Relaxed structures from a DFT study of O on N's site next to Zr on Al's site in AlN (P63mc)

They can include metastable forms and reference structures, such as a clean host or a free molecule. Learned potentials proposed many of the starting structures, and made any amorphous part.

A periodic cell (Al149N149OZr, charge +1, net moment 1 μB), relaxed in HSE06:
300
Lattice="15.5237 0 0 -7.7618 13.4439 0 0 0 14.9044" pbc="T T T"
Al 9.254 1.894 0.017
Al 12.478 1.894 0.017
Al -1.54 4.505 0.002
Al 7.748 4.505 0.002
Al 10.866 4.513 0
Al -0.008 7.156 0.003
Al 3.104 7.165 -0.001
Al 6.216 7.156 0.003
Al 1.511 9.8 0.012
Al 4.697 9.8 0.012
Al -0.082 12.539 0.018
Al 6.29 12.539 0.019
Al -6.189 12.55 0.005
Al -3.126 12.55 0.005
N -0.009 1.79 1.893
N 3.104 1.793 1.895
N 6.217 1.79 1.893
N 9.327 1.792 1.881
N 12.405 1.792 1.881
N -1.556 4.479 1.898
N 1.55 4.479 1.895
N 4.658 4.479 1.895
N 7.764 4.48 1.898
N 10.866 4.484 1.895
N -3.105 7.171 1.896
N -0.003 7.165 1.9
N 3.104 7.17 1.896
N 6.211 7.165 1.9
N 9.313 7.171 1.896
N 1.545 9.85 1.901
N 4.663 9.85 1.901
N -4.658 9.861 1.896
N -1.554 9.86 1.897
N 7.762 9.86 1.897
N -6.208 12.55 1.901
N -3.107 12.55 1.901
N -0.006 12.545 1.904
N 6.214 12.545 1.904
N 3.104 12.541 1.962
Al 1.551 0.897 2.484
Al 4.657 0.897 2.484
Al 7.763 0.892 2.491
Al 10.866 0.885 2.508
Al 13.968 0.892 2.491
Al -0.001 3.585 2.485
Al 3.104 3.585 2.483
Al 6.209 3.585 2.485
Al 9.317 3.594 2.494
Al 12.415 3.594 2.494
Al -1.556 6.274 2.488
Al 1.551 6.272 2.484
Al 4.657 6.272 2.484
Al 7.764 6.274 2.488
Al 10.866 6.28 2.486
Al -3.107 8.963 2.484
Al -0.008 8.956 2.492
Al 3.104 8.96 2.49
Al 6.216 8.956 2.492
Al 9.315 8.963 2.484
Al -1.561 11.648 2.495
Al 1.55 11.639 2.503
Al 4.658 11.639 2.503
Al 7.769 11.648 2.495
Al -4.658 11.651 2.489
N 1.55 0.898 4.38
N 4.658 0.898 4.38
N 7.768 0.898 4.386
N 10.866 0.904 4.4
N 13.964 0.898 4.386
N -0.002 3.585 4.38
N 3.104 3.585 4.379
N 6.21 3.585 4.38
N 9.314 3.582 4.385
N 12.417 3.582 4.385
N -1.555 6.273 4.383
N 1.552 6.273 4.38
N 4.656 6.273 4.38
N 7.763 6.273 4.383
N 10.866 6.273 4.381
N -3.106 8.963 4.38
N -0.002 8.961 4.387
N 3.104 8.964 4.388
N 6.21 8.961 4.387
N 9.314 8.963 4.38
N 1.546 11.648 4.398
N 4.662 11.648 4.398
N -4.658 11.652 4.383
N -1.554 11.652 4.388
N 7.762 11.653 4.388
Al 0 1.794 4.968
Al 3.104 1.794 4.966
Al 6.209 1.794 4.968
Al 9.315 1.795 4.986
Al 12.417 1.795 4.986
Al -1.551 4.482 4.969
Al 1.552 4.481 4.967
Al 4.656 4.481 4.967
Al 7.759 4.482 4.969
Al 10.866 4.484 4.972
Al -3.106 7.172 4.968
Al -0.001 7.167 4.968
Al 3.104 7.168 4.967
Al 6.209 7.168 4.968
Al 9.314 7.172 4.968
Al -4.658 9.859 4.968
Al -1.556 9.858 4.97
Al 1.549 9.856 4.978
Al 4.659 9.856 4.978
Al 7.764 9.858 4.97
Al -0.002 12.547 4.979
Al 3.104 12.546 4.971
Al 6.21 12.547 4.979
Al -6.208 12.55 4.969
Al -3.107 12.55 4.969
N 0 1.794 6.864
N 3.104 1.794 6.863
N 6.209 1.794 6.864
N 9.316 1.793 6.884
N 12.416 1.793 6.884
N -1.553 4.481 6.865
N 1.552 4.481 6.863
N 4.656 4.481 6.863
N 7.761 4.481 6.865
N 10.866 4.483 6.867
N -3.106 7.171 6.864
N 0 7.169 6.864
N 3.104 7.168 6.863
N 6.208 7.169 6.864
N 9.314 7.171 6.864
N -4.658 9.86 6.864
N -1.555 9.859 6.865
N 1.551 9.861 6.877
N 4.657 9.861 6.877
N 7.763 9.859 6.865
N 0.001 12.549 6.879
N 3.104 12.55 6.879
N 6.207 12.549 6.878
N -6.209 12.551 6.864
N -3.106 12.551 6.864
Al 1.553 0.898 7.449
Al 4.655 0.898 7.449
Al 0.001 3.587 7.45
Al 3.104 3.586 7.449
Al 6.207 3.587 7.45
Al -1.553 6.276 7.448
Al 1.552 6.273 7.449
Al 4.656 6.273 7.449
Al 7.762 6.276 7.448
Al 10.866 6.278 7.45
Al -3.107 8.963 7.45
Al -0.005 8.96 7.448
Al 3.104 8.957 7.449
Al 6.213 8.96 7.448
Al 9.315 8.963 7.45
Al -1.558 11.65 7.448
Al 7.766 11.65 7.448
Al -4.658 11.652 7.448
Al 7.756 0.899 7.452
Al 10.866 0.893 7.469
Al 13.976 0.899 7.452
Al 9.313 3.592 7.452
Al 12.419 3.592 7.452
Al 1.554 11.653 7.463
Al 4.654 11.653 7.463
N 1.553 0.899 9.348
N 4.656 0.899 9.348
N 7.756 0.902 9.35
N 13.976 0.902 9.349
N 0.001 3.587 9.348
N 3.104 3.586 9.348
N 6.207 3.587 9.348
N -1.554 6.277 9.345
N 1.552 6.274 9.347
N 4.656 6.274 9.347
N 7.762 6.277 9.345
N 10.866 6.278 9.347
N -3.107 8.964 9.347
N -0.006 8.961 9.344
N 3.104 8.957 9.343
N 6.214 8.961 9.344
N 9.315 8.964 9.347
N -1.559 11.65 9.343
N 7.767 11.65 9.343
N -4.658 11.652 9.344
N 10.866 0.892 9.392
N 9.313 3.592 9.35
N 12.419 3.593 9.35
N 1.557 11.656 9.38
N 4.651 11.656 9.38
Al 0.007 1.797 9.934
Al 3.104 1.795 9.933
Al 6.201 1.797 9.934
Al 9.298 1.806 9.921
Al 12.434 1.806 9.921
Al -1.547 4.489 9.928
Al 1.553 4.483 9.933
Al 4.655 4.483 9.933
Al 7.756 4.489 9.928
Al 10.866 4.491 9.93
Al -3.105 7.173 9.931
Al -0.001 7.168 9.929
Al 3.104 7.165 9.933
Al 6.209 7.168 9.929
Al 9.313 7.174 9.931
Al 1.549 9.842 9.92
Al 4.659 9.842 9.92
Al -4.658 9.861 9.932
Al -1.556 9.858 9.931
Al 7.764 9.858 9.931
Al -6.206 12.549 9.929
Al -3.11 12.549 9.929
Al -0.018 12.552 9.919
Al 6.226 12.552 9.919
Al 3.104 12.544 9.968
N 0.001 1.796 11.836
N 3.104 1.795 11.832
N 6.207 1.796 11.836
N 9.297 1.813 11.829
N 12.435 1.813 11.829
N -1.546 4.489 11.826
N 1.553 4.482 11.832
N 4.655 4.482 11.832
N 7.754 4.489 11.826
N 10.866 4.489 11.831
N -3.104 7.173 11.83
N -0.001 7.165 11.826
N 3.104 7.168 11.834
N 6.209 7.165 11.826
N 9.312 7.173 11.83
N 1.547 9.835 11.813
N 4.661 9.834 11.813
N -4.658 9.862 11.83
N -1.554 9.86 11.831
N 7.762 9.86 11.831
N -6.203 12.553 11.825
N -3.112 12.553 11.825
N -0.027 12.556 11.812
N 6.235 12.556 11.811
N 3.104 12.561 11.967
Al 10.866 0.976 12.317
Al 1.556 0.897 12.415
Al 4.652 0.897 12.415
Al 7.751 0.896 12.406
Al 13.98 0.896 12.406
Al 0.003 3.59 12.416
Al 3.104 3.587 12.416
Al 6.206 3.59 12.416
Al 9.304 3.616 12.408
Al 12.428 3.616 12.408
Al -1.552 6.28 12.414
Al 1.551 6.273 12.417
Al 4.657 6.273 12.417
Al 7.76 6.28 12.414
Al 10.866 6.286 12.415
Al -0.011 8.948 12.415
Al 6.219 8.948 12.415
Al -3.108 8.965 12.417
Al 3.104 8.957 12.414
Al 9.316 8.965 12.417
Al 1.476 11.606 12.37
Al 4.732 11.606 12.369
Al -4.658 11.653 12.415
Al -1.575 11.651 12.414
Al 7.783 11.651 12.414
O 10.866 1.226 14.223
N 1.548 0.898 14.316
N 4.66 0.898 14.316
N 7.795 0.891 14.315
N 13.937 0.891 14.315
N -0.005 3.586 14.316
N 3.104 3.585 14.315
N 6.213 3.586 14.316
N 9.304 3.631 14.307
N 12.427 3.631 14.307
N -1.557 6.278 14.313
N 1.551 6.273 14.317
N 4.657 6.273 14.317
N 7.765 6.278 14.313
N 10.866 6.288 14.313
N -0.027 8.931 14.313
N 6.235 8.931 14.312
N -3.111 8.963 14.314
N 3.104 8.974 14.317
N 9.319 8.963 14.314
N -1.599 11.65 14.312
N 1.354 11.554 14.26
N 4.855 11.553 14.26
N 7.807 11.65 14.312
N -4.658 11.652 14.313
Zr 3.104 12.517 14.657
Al 0.003 1.797 14.902
Al 3.104 1.797 14.903
Al 6.206 1.797 14.903
Al 1.554 4.481 14.903
Al 4.654 4.481 14.903
Al -3.105 7.177 14.903
Al 9.313 7.178 14.903
Al -4.658 9.861 14.902
Al -1.565 9.854 14.902
Al 7.773 9.854 14.902

A periodic cell (Al149N149OZr, net moment 2 μB), relaxed in HSE06:
300
Lattice="15.5237 0 0 -7.7618 13.4439 0 0 0 14.9044" pbc="T T T"
Al 0.002 1.794 0.003
Al 3.104 1.794 0
Al 6.206 1.794 0.003
Al 9.243 1.92 0.035
Al 12.488 1.92 0.035
Al -1.534 4.514 0.006
Al 1.555 4.477 0.001
Al 4.653 4.477 0.001
Al 7.742 4.514 0.006
Al 10.866 4.517 0.002
Al -3.103 7.181 -0.001
Al -0.005 7.155 0.004
Al 6.213 7.155 0.004
Al 9.311 7.181 -0.001
Al 1.519 9.8 0.007
Al 4.689 9.8 0.008
Al -6.194 12.55 0.005
Al -3.122 12.55 0.005
Al -0.053 12.524 0.003
Al 6.261 12.524 0.003
N -0.003 1.794 1.899
N 3.104 1.793 1.897
N 6.211 1.794 1.899
N 9.314 1.812 1.901
N 12.417 1.812 1.901
N -1.55 4.488 1.904
N 1.552 4.479 1.898
N 4.656 4.479 1.898
N 7.758 4.488 1.904
N 10.866 4.491 1.901
N -3.104 7.174 1.899
N 0 7.167 1.902
N 3.104 7.167 1.896
N 6.208 7.167 1.902
N 9.312 7.174 1.899
N -4.658 9.862 1.897
N -1.553 9.861 1.896
N 1.55 9.852 1.902
N 4.658 9.852 1.902
N 7.76 9.861 1.896
N -0.007 12.55 1.897
N 6.215 12.55 1.897
N -6.208 12.551 1.902
N -3.108 12.551 1.902
N 3.104 12.581 1.939
Al 1.552 0.898 2.486
Al 4.656 0.898 2.486
Al 7.762 0.894 2.487
Al 10.866 0.902 2.504
Al 13.969 0.894 2.487
Al 0 3.587 2.488
Al 3.104 3.584 2.486
Al 6.208 3.587 2.488
Al 9.313 3.605 2.501
Al 12.418 3.605 2.501
Al -1.553 6.28 2.491
Al 1.552 6.272 2.485
Al 4.655 6.272 2.485
Al 7.76 6.28 2.491
Al 10.866 6.285 2.487
Al -3.105 8.967 2.482
Al -0.002 8.963 2.487
Al 3.104 8.961 2.485
Al 6.21 8.963 2.487
Al 9.313 8.967 2.482
Al -4.658 11.653 2.488
Al -1.555 11.651 2.487
Al 1.564 11.66 2.469
Al 4.643 11.66 2.469
Al 7.763 11.651 2.487
N 1.551 0.899 4.383
N 4.657 0.899 4.383
N 7.765 0.9 4.384
N 10.866 0.914 4.398
N 13.967 0.9 4.384
N -0.002 3.586 4.384
N 3.104 3.585 4.383
N 6.209 3.586 4.384
N 9.313 3.592 4.392
N 12.418 3.592 4.392
N -1.554 6.276 4.386
N 1.552 6.272 4.382
N 4.656 6.272 4.382
N 7.762 6.276 4.386
N 10.866 6.277 4.384
N -3.106 8.965 4.38
N -0.003 8.962 4.383
N 3.104 8.961 4.383
N 6.211 8.962 4.383
N 9.314 8.965 4.38
N -4.658 11.653 4.384
N -1.554 11.653 4.384
N 1.547 11.651 4.379
N 4.66 11.651 4.379
N 7.762 11.653 4.384
Al -0.002 1.793 4.969
Al 3.104 1.793 4.97
Al 6.209 1.793 4.969
Al 9.313 1.798 4.98
Al 12.418 1.798 4.98
Al -1.551 4.485 4.974
Al 1.552 4.481 4.97
Al 4.656 4.481 4.97
Al 7.758 4.485 4.974
Al 10.866 4.488 4.977
Al -3.106 7.174 4.97
Al 0 7.17 4.968
Al 3.104 7.169 4.966
Al 6.207 7.17 4.968
Al 9.313 7.174 4.97
Al -4.658 9.86 4.967
Al -1.554 9.86 4.966
Al 1.551 9.861 4.963
Al 4.657 9.861 4.963
Al 7.762 9.86 4.966
Al -6.21 12.55 4.968
Al -3.106 12.55 4.968
Al 0.002 12.547 4.967
Al 3.104 12.55 4.952
Al 6.206 12.547 4.967
N -0.001 1.793 6.866
N 3.104 1.792 6.868
N 6.209 1.793 6.866
N 9.315 1.794 6.876
N 12.417 1.794 6.876
N -1.553 4.481 6.87
N 1.551 4.479 6.867
N 4.656 4.479 6.867
N 7.761 4.481 6.87
N 10.866 4.484 6.872
N -3.106 7.171 6.866
N 0 7.167 6.864
N 3.104 7.165 6.861
N 6.208 7.167 6.864
N 9.314 7.171 6.866
N -4.658 9.859 6.864
N -1.555 9.858 6.861
N 1.551 9.858 6.862
N 4.657 9.858 6.862
N 7.763 9.858 6.861
N -0.001 12.549 6.867
N 3.104 12.548 6.86
N 6.209 12.549 6.867
N -6.209 12.55 6.864
N -3.106 12.55 6.864
Al -0.003 8.961 7.444
Al 3.104 8.959 7.441
Al 6.211 8.961 7.444
Al -4.658 11.652 7.449
Al -1.555 11.65 7.445
Al 1.554 11.651 7.448
Al 4.654 11.651 7.448
Al 7.763 11.65 7.445
Al 1.551 0.897 7.453
Al 4.657 0.897 7.453
Al 7.76 0.898 7.452
Al 10.866 0.89 7.46
Al 13.971 0.898 7.452
Al 0 3.584 7.455
Al 3.104 3.584 7.454
Al 6.208 3.584 7.455
Al 9.314 3.587 7.457
Al 12.418 3.587 7.457
Al -1.553 6.275 7.451
Al 1.552 6.272 7.45
Al 4.656 6.272 7.45
Al 7.761 6.275 7.451
Al 10.866 6.277 7.454
Al -3.106 8.964 7.451
Al 9.314 8.964 7.451
N 7.762 0.9 9.348
N 13.969 0.9 9.348
N -1.555 6.273 9.347
N 1.551 6.27 9.347
N 4.657 6.27 9.347
N 7.763 6.273 9.347
N -3.107 8.963 9.348
N -0.007 8.957 9.338
N 3.104 8.953 9.333
N 6.215 8.957 9.338
N 9.314 8.963 9.348
N -1.559 11.648 9.34
N 7.766 11.648 9.34
N -4.658 11.651 9.345
N 1.55 0.898 9.352
N 4.658 0.898 9.352
N 10.866 0.883 9.369
N -0.001 3.582 9.352
N 3.104 3.583 9.351
N 6.209 3.582 9.352
N 9.315 3.585 9.354
N 12.416 3.585 9.354
N 10.866 6.276 9.351
N 1.55 11.647 9.351
N 4.657 11.647 9.351
Al -0.003 1.791 9.943
Al 3.104 1.791 9.937
Al 6.211 1.791 9.943
Al 9.313 1.793 9.938
Al 12.418 1.793 9.938
Al -1.552 4.482 9.934
Al 1.551 4.479 9.937
Al 4.656 4.479 9.937
Al 7.759 4.482 9.934
Al 10.866 4.485 9.937
Al -3.105 7.172 9.935
Al -0.001 7.167 9.931
Al 3.104 7.165 9.933
Al 6.209 7.167 9.931
Al 9.313 7.172 9.935
Al 1.55 9.844 9.918
Al 4.657 9.844 9.918
Al -4.658 9.86 9.934
Al -1.553 9.858 9.932
Al 7.761 9.858 9.932
Al -6.209 12.547 9.932
Al -3.107 12.547 9.932
Al -0.01 12.549 9.918
Al 6.218 12.549 9.918
Al 3.104 12.529 9.956
N -0.012 1.788 11.844
N 3.104 1.791 11.835
N 6.22 1.788 11.844
N 9.32 1.804 11.841
N 12.411 1.804 11.841
N -1.55 4.484 11.829
N 1.551 4.475 11.835
N 4.657 4.475 11.835
N 7.757 4.484 11.829
N 10.866 4.491 11.836
N -3.104 7.173 11.832
N -0.002 7.16 11.826
N 3.104 7.16 11.831
N 6.21 7.16 11.826
N 9.312 7.173 11.832
N 1.545 9.826 11.803
N 4.663 9.826 11.803
N -4.658 9.861 11.832
N -1.553 9.858 11.831
N 7.761 9.858 11.831
N -6.204 12.549 11.827
N -3.112 12.549 11.827
N -0.03 12.554 11.804
N 6.237 12.554 11.804
N 3.104 12.497 11.877
Al 1.548 0.894 12.418
Al 4.659 0.894 12.418
Al 7.782 0.884 12.424
Al 10.866 0.901 12.405
Al 13.95 0.884 12.425
Al -0.003 3.583 12.42
Al 3.104 3.582 12.419
Al 6.211 3.583 12.42
Al 9.311 3.604 12.415
Al 12.421 3.604 12.415
Al -1.553 6.276 12.417
Al 1.55 6.27 12.417
Al 4.657 6.27 12.417
Al 7.76 6.276 12.417
Al 10.866 6.285 12.42
Al -0.005 8.949 12.418
Al 6.212 8.949 12.418
Al -3.106 8.965 12.419
Al 3.104 8.959 12.41
Al 9.314 8.965 12.419
Al 1.484 11.614 12.381
Al 4.724 11.614 12.381
Al -4.658 11.653 12.418
Al -1.566 11.65 12.416
Al 7.774 11.65 12.416
N 1.344 11.506 14.245
N 4.864 11.506 14.245
N 1.549 0.898 14.319
N 4.658 0.898 14.319
N 7.791 0.897 14.334
N 13.941 0.897 14.334
O 10.866 1.362 14.323
N -0.003 3.585 14.321
N 3.104 3.582 14.318
N 6.21 3.585 14.321
N 9.291 3.657 14.314
N 12.44 3.657 14.314
N -1.554 6.283 14.315
N 1.55 6.265 14.318
N 4.658 6.265 14.318
N 7.762 6.283 14.315
N 10.866 6.296 14.317
N -0.028 8.92 14.314
N 6.235 8.92 14.314
N -3.11 8.966 14.316
N 3.104 8.952 14.314
N 9.318 8.966 14.316
N -4.658 11.654 14.316
N -1.599 11.651 14.313
N 7.807 11.651 14.313
Zr 3.104 12.615 14.56
Al 3.104 7.16 14.901
Al -4.658 9.863 14.902
Al -1.557 9.856 14.899
Al 7.764 9.856 14.899

A periodic cell (Al149N149OZr, charge -1, net moment 1 μB), relaxed in HSE06:
300
Lattice="15.5237 0 0 -7.7618 13.4439 0 0 0 14.9044" pbc="T T T"
Al 0.006 1.798 0.003
Al 6.219 1.78 0
Al 9.318 1.787 0.002
Al 12.422 1.79 0.006
Al -1.539 4.483 0.005
Al 1.586 4.527 0.019
Al 10.873 4.48 0.002
Al -3.097 7.169 0.001
Al 9.329 7.167 0
Al 4.634 9.805 0.019
Al -4.655 9.858 0.004
Al -1.547 9.855 0.005
Al -6.21 12.547 0.004
Al -3.104 12.545 0.004
Al 0.004 12.54 0.001
Al 3.109 12.534 0.005
Al 6.207 12.539 0.003
N 4.665 4.281 1.82
N 6.386 7.263 1.82
N -0.002 1.786 1.902
N 3.088 1.755 1.896
N 6.227 1.757 1.897
N 9.317 1.789 1.901
N 12.419 1.792 1.905
N -1.552 4.48 1.909
N 1.548 4.48 1.935
N 7.765 4.478 1.891
N 10.871 4.479 1.901
N -3.101 7.172 1.899
N -0.013 7.168 1.899
N 9.353 7.171 1.897
N -4.65 9.861 1.901
N -1.546 9.855 1.906
N 1.547 9.87 1.899
N 4.655 9.862 1.935
N 7.786 9.891 1.895
N -6.207 12.545 1.901
N -3.103 12.539 1.901
N 0 12.542 1.899
N 3.105 12.547 1.909
N 6.214 12.552 1.902
Zr 4.503 6.362 2.144
Al 1.544 0.884 2.492
Al 4.659 0.889 2.481
Al 7.769 0.884 2.489
Al 10.868 0.896 2.491
Al 13.97 0.896 2.489
Al 3.093 3.535 2.49
Al 6.226 3.547 2.485
Al -0.009 3.57 2.502
Al 9.315 3.584 2.482
Al 12.419 3.583 2.491
Al -1.565 6.274 2.493
Al 7.802 6.277 2.485
Al 10.88 6.272 2.489
Al -3.102 8.962 2.487
Al 0.006 8.958 2.5
Al 6.247 8.997 2.49
Al 9.321 8.964 2.481
Al -1.551 11.648 2.487
Al -4.656 11.65 2.487
Al 1.545 11.661 2.493
Al 4.665 11.665 2.502
Al 7.768 11.664 2.492
Al 1.439 6.241 2.61
Al 3.076 9.075 2.609
O 2.804 7.342 2.908
N 1.547 0.891 4.391
N 4.654 0.893 4.382
N 7.757 0.904 4.387
N 10.862 0.903 4.388
N 13.966 0.898 4.387
N -0.025 3.555 4.397
N 3.091 3.573 4.389
N 6.205 3.582 4.381
N 9.308 3.588 4.382
N 12.41 3.584 4.388
N -1.59 6.274 4.39
N 4.647 6.279 4.432
N 7.762 6.278 4.381
N 10.857 6.273 4.387
N -3.109 8.964 4.386
N -0.001 8.962 4.402
N 6.212 8.979 4.389
N 9.315 8.965 4.382
N -4.659 11.652 4.386
N -1.556 11.654 4.386
N 1.533 11.683 4.39
N 4.669 11.687 4.397
N 7.763 11.658 4.391
N 1.41 6.19 4.518
N 3.106 9.126 4.518
Al 3.042 7.206 4.842
Al -0.009 1.779 4.981
Al 3.103 1.787 4.974
Al 6.202 1.798 4.969
Al 9.309 1.797 4.971
Al 12.415 1.794 4.975
Al 1.523 4.435 5.018
Al -1.561 4.48 4.977
Al 4.645 4.502 4.957
Al 7.751 4.487 4.963
Al 10.859 4.482 4.971
Al -3.125 7.172 4.977
Al -0.055 7.167 5.025
Al 6.185 7.169 4.957
Al 9.305 7.172 4.97
Al -4.66 9.86 4.971
Al -1.558 9.861 4.974
Al 1.526 9.907 5.025
Al 4.682 9.906 5.018
Al 7.765 9.862 4.974
Al -6.208 12.546 4.977
Al -3.108 12.548 4.97
Al -0.012 12.563 4.977
Al 3.101 12.554 4.977
Al 6.216 12.561 4.981
N 3.077 7.185 6.828
N -0.006 1.785 6.878
N 3.102 1.783 6.87
N 6.205 1.793 6.867
N 9.311 1.795 6.869
N 12.416 1.793 6.874
N -1.56 4.481 6.875
N 1.543 4.453 6.906
N 4.649 4.471 6.865
N 7.758 4.483 6.863
N 10.862 4.482 6.869
N -3.118 7.172 6.875
N -0.038 7.184 6.909
N 6.213 7.181 6.865
N 9.311 7.173 6.867
N -4.66 9.861 6.868
N -1.567 9.866 6.871
N 1.521 9.883 6.909
N 4.677 9.88 6.906
N 7.768 9.865 6.87
N -6.21 12.547 6.874
N -3.109 12.548 6.868
N -0.01 12.557 6.875
N 3.1 12.554 6.875
N 6.212 12.555 6.878
Al 6.201 3.59 7.445
Al 1.546 6.278 7.419
Al 4.632 6.287 7.395
Al 7.753 6.277 7.445
Al 3.097 8.964 7.419
Al 1.549 0.895 7.46
Al 4.655 0.895 7.454
Al 7.757 0.903 7.456
Al 10.863 0.9 7.459
Al 13.968 0.898 7.467
Al -0.012 3.577 7.469
Al 3.106 3.577 7.458
Al 9.308 3.588 7.452
Al 12.413 3.585 7.459
Al -1.572 6.271 7.471
Al 10.857 6.274 7.456
Al -3.111 8.964 7.459
Al -0.019 8.973 7.474
Al 6.217 8.964 7.458
Al 9.313 8.964 7.454
Al -4.659 11.652 7.457
Al -1.558 11.655 7.459
Al 1.545 11.669 7.471
Al 4.657 11.665 7.469
Al 7.76 11.654 7.46
N 4.656 0.893 9.35
N 6.212 3.582 9.343
N 9.316 3.583 9.349
N 1.546 6.274 9.333
N 4.656 6.274 9.316
N 7.765 6.272 9.343
N 3.101 8.966 9.333
N 9.316 8.964 9.35
N 1.548 0.895 9.356
N 7.762 0.898 9.353
N 10.865 0.899 9.357
N 13.969 0.897 9.364
N -0.013 3.579 9.359
N 3.105 3.576 9.35
N 12.415 3.584 9.357
N -1.566 6.267 9.362
N 10.865 6.272 9.353
N -3.108 8.963 9.356
N -0.013 8.969 9.36
N 6.217 8.966 9.35
N -4.658 11.651 9.355
N -1.555 11.653 9.356
N 1.551 11.665 9.362
N 4.655 11.664 9.359
N 7.76 11.655 9.356
Al -0.002 1.793 9.949
Al 3.104 1.789 9.936
Al 6.207 1.792 9.932
Al 9.313 1.793 9.94
Al 12.417 1.793 9.947
Al -1.556 4.479 9.95
Al 1.549 4.482 9.914
Al 4.656 4.485 9.913
Al 7.762 4.481 9.926
Al 10.864 4.481 9.94
Al -3.109 7.17 9.945
Al -0.004 7.17 9.92
Al 3.106 7.169 9.906
Al 6.205 7.168 9.913
Al 9.313 7.171 9.932
Al -4.659 9.859 9.942
Al -1.558 9.861 9.947
Al 1.549 9.861 9.92
Al 4.654 9.861 9.914
Al 7.764 9.86 9.936
Al -6.211 12.548 9.941
Al -3.106 12.548 9.942
Al 6.207 12.548 9.949
Al -0.003 12.55 9.945
Al 3.104 12.551 9.95
N -0.001 1.794 11.846
N 3.105 1.782 11.829
N 6.212 1.782 11.826
N 9.317 1.789 11.838
N 12.419 1.792 11.844
N -1.55 4.479 11.846
N 1.55 4.476 11.805
N 4.66 4.467 11.81
N 7.769 4.476 11.82
N 10.87 4.479 11.838
N -3.104 7.171 11.84
N -0.007 7.176 11.812
N 3.119 7.161 11.808
N 6.222 7.173 11.81
N 9.323 7.172 11.826
N -4.656 9.859 11.839
N -1.557 9.861 11.841
N 1.543 9.861 11.812
N 4.659 9.862 11.805
N 7.77 9.863 11.829
N -6.209 12.547 11.837
N -3.105 12.546 11.839
N -0.001 12.545 11.84
N 3.107 12.546 11.846
N 6.208 12.546 11.846
Al 1.552 0.895 12.424
Al 4.658 0.896 12.421
Al 7.764 0.893 12.422
Al 10.868 0.892 12.43
Al 13.972 0.895 12.431
Al 0.011 3.592 12.434
Al 3.096 3.582 12.395
Al 6.217 3.578 12.401
Al 9.317 3.583 12.422
Al 12.423 3.585 12.43
Al -1.545 6.276 12.423
Al 1.551 6.274 12.381
Al 4.679 6.26 12.398
Al 7.771 6.27 12.401
Al 10.87 6.273 12.422
Al -3.105 8.962 12.427
Al 0.002 8.961 12.413
Al 3.103 8.963 12.38
Al 6.207 8.97 12.395
Al 9.314 8.961 12.421
Al 1.553 11.643 12.422
Al 4.656 11.637 12.434
Al -4.658 11.651 12.425
Al -1.553 11.65 12.427
Al 7.763 11.651 12.424
N 1.53 6.278 14.247
N 3.089 8.979 14.247
N 1.55 0.89 14.318
N 4.658 0.892 14.32
N 7.77 0.885 14.317
N 10.872 0.889 14.327
N 13.973 0.894 14.327
N 0.019 3.595 14.335
N 3.085 3.566 14.284
N 6.236 3.554 14.289
N 9.324 3.579 14.319
N 12.427 3.583 14.327
N 4.756 6.216 14.278
N -1.548 6.275 14.321
N 7.801 6.265 14.289
N 10.88 6.271 14.317
N -3.103 8.963 14.324
N -0.001 8.963 14.316
N 6.215 8.988 14.284
N 9.318 8.962 14.32
N -1.552 11.649 14.324
N 1.552 11.646 14.321
N 4.658 11.629 14.335
N -4.657 11.65 14.322
N 7.765 11.656 14.318
Al 4.655 4.418 14.847
Al 6.263 7.203 14.847
Al 3.1 1.788 14.901
Al 7.763 4.48 14.891
Al 3.14 7.149 14.864
Al 0.018 7.166 14.895
Al 1.564 9.844 14.895
Al 7.763 9.865 14.901
